Simulation summary

Q: What does DFT (PBE) give for tetragonal Ca₂VGeO₆ in P4/mmm?
A: The ΔHf is -2.39 eV per atom.

When MnSe (Fm-3m) is measured, the formation enthalpy is -154.9 kJ/mol.
Q: What does DFT-LDA give for hexagonal manganese selenide (MnSe) in P6₃/mmc?
A: The ΔHf is -0.21 eV per atom.

Q: What does PET-OMat-S (machine-learned potential) give for rhombohedral YScAl₂N₄ (yttrium scandium aluminum nitride) in R3̄m?
A: The ΔHf is -1.40 eV per atom.

Q: What does DFT (PBE) give for trigonal CdMn₃Se₄ (cadmium manganese selenide) in P3m1?
A: The ΔHf is -0.40 eV per atom.